crystal & space group & case & method & remark & result \\
\hline
a-Si3N4 with 4.3 NH2/nm² and 4.3 NH/nm² & - & reaction N-H* + MoO2Cl2 → N-MoO2Cl* + HCl at a full inhibitor layer of benzotriazole (bound by benzotriazole + NH2* → C6H4N3* + NH3; 3.4 per nm²), in-plane cell area 1.16 nm², pressure of the gas 10 Pa & transition-state theory on optB88-vdW//r²SCAN+rVV10 & not checked against measurements; a higher saddle may lie on the way; an unconfirmed saddle; its edge-sharing tetrahedra may be unusually reactive; one patch of a glass that a learned potential made; the slab has a lower form; with estimated vibrations & log10 of the forward rate constant from the adsorbed state (s⁻¹) at 400 °C 0.1 \\
As substituting for Si at the Σ5 (210)[001] symmetric tilt grain boundary in diamond-cubic Si & - & substituting for Si 1.9 Å from the boundary plane, charge 0, one solute atom per 0.99 nm² & r²SCAN & not checked against measurements; a carrier is delocalized, so it depends on the cell's size & segregation energy from substitutional solution in bulk silicon (negative when the solute is bound) 0.00 eV \\
GaN (wurtzite), Mg content 8.33% and Sn content 8.33% of cation sites & - & unstressed, disorder represented by a single Ga40Mg4Sn4N48 quasirandom cell & r²SCAN+rVV10 & not checked against measurements & thickness-mode electromechanical coupling coefficient kt² 2.7 % \\
gaseous InMeF(dmp) & - & name: (3-dimethylaminopropyl)fluoro(methyl)indium & ωB97M-V without VV10//ωB97X-D3(BJ) & - & magnitude of the dipole moment 4.91 D \\
removal of one fluorine atom from an isolated GeF2(NH2) molecule to leave GeF(NH2) & - & - & CCSD(T)//ωB97X-D3(BJ) & not checked against measurements & bond strength (BDE, 0 K) 3.12 eV \\
Ce-substituted HfO2 with the tetragonal P42/nmc structure and an Ce cation fraction of 6.25% & - & Hf30Ce2O64 SQS supercell, one configuration, matched to the polar phase's (001) plane at +2% biaxial strain, own lowest-energy orientation & r²SCAN+rVV10 & this method missed its lab check; the tetragonal cell is distorted, and is tetragonal only on average & mean static relative permittivity at constant strain 17.7; clamped out-of-plane static dielectric constant with the c axis lying in the film plane 19.2; minimum principal static dielectric constant (clamped, constant strain) 13.9; intermediate principal static dielectric constant (strain-clamped) 19.1; largest principal low-frequency dielectric constant, clamped (fixed strain) 20.1 \\
Al atom occupying an Ru site in amorphous Ru46W28N26 & - & avg. over sites & r²SCAN & not checked against measurements; a learned potential made the glass; only 2 sites gave a value & ΔE_sub, reference: bulk Al, bulk Ru -1.26 eV \\
Mo3Al & Pm-3n & random substitution of aluminum by molybdenum, concentration 12% on the aluminum sublattice, 3.1 per 100 sites overall, frozen ions, orientationally averaged & LDA + Kubo-Greenwood on PBEsol geometries & not checked against measurements & residual (zero-temperature) resistivity 87.3 uOhm cm; residual resistivity per unit defect concentration 28 μΩ cm per % of sites \\
reaction Ti(C6H6)* → Ti(cyclo[CCHCHCHCHCH])* + H* on Si-terminated C49-TiSi2(021) (axes a < c < b) & - & - & RPBE//rev-vdW-DF2 & - & energy barrier for the surface reaction from the adsorbed initial state 2.14 eV \\
TS2 for H3PO4-assisted Si–N hydrolysis of Si(CH3)(NH2)2-NHSiH3 (SiCN cluster model) in water & - & 3 further explicit waters, etchant at 1 mol/L, associative path; at this point: 2 H transfers & ωB97M-V/SMD//B3LYP-D4 & - & WBI(Si–N_leaving) 0.78; IAO charge on the central Si atom 1.65 e; leaving N atom charge (IAO) -1.15 e \\
dissociative electron ionisation of an isolated MoSF2 molecule into MoSF⁺, atomic fluorine and 2 outgoing electrons & - & - & r²SCAN-D4//ωB97X-D3(BJ) & not checked against measurements & 0 K thermochemical threshold energy 13.86 eV \\
shorted metal-ferroelectric-metal structure of Pca2_1 Hf0.5Zr0.5O2(001) with Zr-terminated ZrN(111) as top and bottom electrodes & - & 8 cation monolayers, chemically ordered, rocksalt ZrN epitaxially strained to the ferroelectric, atomically sharp interfaces, monodomain, P referenced to the Fm-3m fluorite phase & r²SCAN+rVV10 & not checked against measurements & principal strain ε_min of the electrode constrained to the film lattice (negative if compressive) -6.7 %; maximum principal strain of the electrode matched to the film (tensile positive) -6.4 % \\
an adlayer of atomic Cl on Ru(0001) & - & 1.02 nm² cell & RPBE//rev-vdW-DF2 & a forced packing, past saturation & mean reaction energy per adsorbate for forming the adlayer from Cl2(g), at 12.8 nm⁻² -0.84 eV \\
aqueous [Mo(H2PO4)(H2O)5]²⁺ ion & - & octahedral, quartet, ligand bound by 1 phosphoryl O, protonated at phosphoryl O ×2; ligand, in any protonation state: phosphate & ωB97M-V/SMD//B3LYP-D4 with no outer waters & - & Wiberg bond order from Mo to the ligand's phosphoryl O 0.49; Mo–Ow Wiberg bond index (min) 0.34; largest Mo–water Wiberg bond order 0.38 \\
Ni2Al3 & P-3m1 & O bound to the Al vacancy, the lowest of the inequivalent Al sites, O next to 3 Al, one Ni atom moved from its own site to a site of Al, including the vacancy's formation, O taken from H2O with release of H2, removed Al referred to the pure element & r²SCAN & not checked against measurements & E_sol (no ZPE) 2.35 eV; E_sol (with ZPE) 2.13 eV \\
OH-terminated amorphous Al2O3 (7.2 OH nm⁻²) & - & reaction OH* + triazole → C2H2N3* + H2O (triazole = 1,2,4-triazole), slab cell with a surface area of 1.11 nm² & optB88-vdW//r²SCAN+rVV10 & r2SCAN+rVV10 missed its lab check on barriers; a lower path may exist; includes a surface proton's move; one patch of a glass that a learned potential made; other bonds change too; the slab has a lower form & energy barrier with respect to the adsorbed state 1.19 eV \\
Sr + Os system (two neutral atoms in free space) & - & ΔE = E_pair − ΣE_atom, lowest electronic state identified & scalar-relativistic PBE0 & not checked against measurements & energy relative to the separated atoms at R = 0.35 Å 9769.3 eV; energy relative to the separated atoms at R = 0.4 Å 6718.3 eV; energy relative to the separated atoms at R = 0.45 Å 4726.5 eV; energy relative to the separated atoms at R = 0.5 Å 3348.8 eV; energy relative to the separated atoms at R = 0.6 Å 1768.6 eV; energy relative to the separated atoms at R = 0.7 Å 1013.0 eV \\
gas-phase reaction AlEt3(thf) → AlEt3 + THF & - & thf: tetrahydrofuran & CCSD(T)//PBE0-D3(BJ) & - & bond dissociation enthalpy, ΔH_298 100.7 kJ/mol \\
an isolated pair of neutral Al and Cl atoms & - & lowest electronic state found, spin-unrestricted & scalar-relativistic r²SCAN & - & expectation value of S² at a separation of 0.125 Å 0.00; expectation value of S² at a separation of 0.15 Å 0.00; expectation value of S² at a separation of 0.2 Å 0.00; expectation value of S² at a separation of 0.25 Å 0.00; expectation value of S² at a separation of 0.3 Å 2.01; expectation value of S² at a separation of 0.35 Å 2.00 \\
gas-phase dissociative electron attachment e⁻ + NMe3 → CH2NMe2 + H⁻ & - & parent molecule: trimethylamine & B2GP-PLYP-D3(BJ)//ωB97X-D3(BJ) & not checked against measurements & 0 K thermochemical threshold energy 3.29 eV \\
the aqueous cleavage of the Si-O bond of SiH(OSiH3)2-OSiH3 (a cluster model of hydrogen silsesquioxane) by HF & - & 3 further explicit waters, etchant at 1 mol/L, associative path & ωB97M-V/SMD//B3LYP-D4 & this method missed its lab check & gas-phase electronic component of the free-energy barrier at 25 °C 13.3 kJ/mol; continuum solvation component of the Gibbs free energy barrier at 25 °C -20.1 kJ/mol; zero-point energy contribution to the Gibbs free energy of activation at 25 °C 7.3 kJ/mol; finite-temperature enthalpy correction to the Gibbs free energy barrier (without ZPVE) at 25 °C -2.9 kJ/mol; activation entropy term −TΔS‡ at 25 °C 62.4 kJ/mol \\
OH-terminated amorphous SiO2 (4.1 OH nm⁻²) & - & Hf(NO3)4 adsorbed, slab cell with a surface area of 1.45 nm² & transition-state theory on ωB97M-V//r²SCAN+rVV10 & not checked against measurements; one patch of a glass that a learned potential made; the slab has a lower form & molecular desorption activation energy from the local Arrhenius slope at 250 °C 1.50 eV; lg(k_des/s⁻¹), molecular desorption, T = 150 °C 2.8; lg(k_des/s⁻¹), molecular desorption, T = 250 °C 6.3; lg(k_des/s⁻¹), molecular desorption, T = 350 °C 8.6; lg(k_des/s⁻¹), molecular desorption, T = 450 °C 10.2 \\
a-InGaZnO4 surface, no adsorbates & - & etch step (*Cl)2(*OH)3InCl → the surface without it + InCl3(g) (InCl3 leaving; once the site has reacted with 3 HCl), A = 1.16 nm² per surface cell & rev-vdW-DF2//r²SCAN+rVV10 & not checked against measurements; one patch of a glass that a learned potential made & ΔEr for forming the separated products 1.79 eV \\
amorphous In-Zn mixed oxide with a molar In-to-Zn ratio of 1:5 & - & In atom (neighbours O at 2.09, 2.13, 2.16, 2.19 and 2.24 Å; nearest metal Zn at 2.97 Å; 3.26 Å from the defect) at interstitial H (charge 0; as H on metal; nearest metals Zn at 1.6 Å, Zn at 1.8 Å, In at 2.7 Å, Zn at 2.9 Å and Zn at 2.9 Å) & HSE06 on r²SCAN geometries & a learned potential made the glass; the structure isn't a minimum in HSE06; this method's Ga and In couplings were 30 to 70% too small in two measured radicals; the isotropic part lacks core polarization; this form is never the stable one in HSE06 & ¹¹⁵In hyperfine tensor average (Axx + Ayy + Azz)/3 -47.9 MHz; smallest-magnitude principal value of the ¹¹⁵In hyperfine tensor -47.0 MHz; intermediate-magnitude principal value of the ¹¹⁵In hyperfine tensor -48.0 MHz; strongest principal hyperfine coupling to the indium-115 nucleus -48.5 MHz \\
amorphous In-Ga-Zn oxide (In:Ga:Zn = 3:2:1) & - & O atom (neighbours Ga at 1.81 Å (which has 4 O), In at 2.14 Å (6 O), In at 2.16 Å (4 O); 2.74 Å from the defect) at an O vacancy holding two H (charge 0; as two H on metals; the missing O was bonded to 2 In, 1 Ga and 1 Zn; nearest metals Zn at 1.9 Å, Ga at 2.1 Å, In at 2.5 Å, In at 3.1 Å and In at 3.6 Å) & r²SCAN & not checked against measurements; a learned potential made the glass; with the core hole its sign may differ & O 1s binding energy shift in the initial-state approximation, relative to the O mean in the pristine film -0.51 eV; initial-state O 1s core-level binding energy shift relative to the same atom in the defect-free structure -0.65 eV \\
cyclo-C(CHCH2)CHCHCHCHCH adsorption structure on Mo(321) & - & - & optB88-vdW//rev-vdW-DF2 & the same calculation in rev-vdW-DF2 missed its lab check on binding energies & harmonic Gibbs free energy of adsorption at 10 Pa and 200 °C -2.21 eV; harmonic Gibbs free energy of adsorption at 10 Pa and 300 °C -1.89 eV; harmonic Gibbs free energy of adsorption at 10 Pa and 400 °C -1.58 eV \\
gas-phase dissociative ionization e⁻ + SnMe3(SiH3) → SnMe3⁺ + SiH3 + 2 e⁻ & - & - & ωB97M-V//ωB97X-D3(BJ) & not checked against measurements & 0 K thermochemical threshold energy 9.19 eV \\
oxygen vacancy near the a-HfO2/a-In3GaZn2O8 interface & - & 2.0 Å deep in a-HfO2 from interface 1, bonded to 2 Hf and 1 Zn, for EF at the valence band edge of a-In3GaZn2O8 and O2 molecules as the reservoir & HISS & one site in one model; the carrier is trapped on other atoms nearby; not converged with the cell's size; not checked against measurements & ΔEf, charge state +1 2.41 eV \\
gaseous InMe(acac) & - & name: (acetylacetonato)(methyl)indium & ωB97M-V//ωB97X-D3(BJ) & - & In 5s weight in the hole orbital created by vertical ionization 33 %; In 5p weight in the hole orbital created by vertical ionization 29 %; C 2p weight in the hole orbital created by vertical ionization 19 %; O 2p weight in the hole orbital created by vertical ionization 7 %; contribution from outside the free atoms' occupied shells to the orbital emptied by vertical ionisation 6 %; √⟨r²⟩ of the orbital emptied upon vertical ionization 2.0 angstrom \\
pristine Rh(111) surface & - & reaction AlMe3 → AlMe2* + Me* (dissociative adsorption), lateral cell area of 0.99 nm² & r²SCAN+rVV10 & this method missed its lab check on barriers; r2SCAN+rVV10's magnetism here may be an artefact & activation energy with respect to the adsorbed reactant 0.01 eV; transition-state energy relative to the separated reactants -2.59 eV; activation energy for the back reaction 0.04 eV \\
wurtzite-type Al0.67Sc0.33N with lanthanum substituted on 8.33% of the cation sites & - & unstressed, disorder represented by a single Al28Sc16La4N48 quasirandom cell & LDA & the same calculation in r2SCAN+rVV10 missed its lab check & thickness-mode electromechanical coupling coefficient kt² 19.7 % \\
wurtzite zinc monoxide & - & substitutional magnesium on the zinc site complexed with a missing zinc atom, charge -1, spin 1/2, about Cs symmetry, nucleus: Zn with 4 O at 1.96 to 1.99 Å, 3.56 Å from the atom with the most spin, mean of 2 alike & PBEsol on HSE06 geometries & - & eQV_zz/h (⁶⁷Zn) 2.80 MHz; spin-up minus spin-down electron count in the atom's Voronoi cell 0.001 electrons \\